## reactant adduct in the vapor-phase protolysis step TaI5 + CH3SH → Ta(CH3S)I4 + HI, singlet
PBE0-D3(BJ)//ωB97X-D3(BJ) results
remark: not checked against measurements
enthalpy at 298 K relative to the separated reactants: -75.1 kJ/mol

## reactant complex of the gas-phase protolysis MoCp2Cl2 + HCOOH → Mo(HCOO)Cp2Cl + HCl, singlet
PW6B95-D3(BJ)//ωB97X-D3(BJ) results
remark: not checked against measurements
enthalpy at 298 K relative to the separated reactants: -52.1 kJ/mol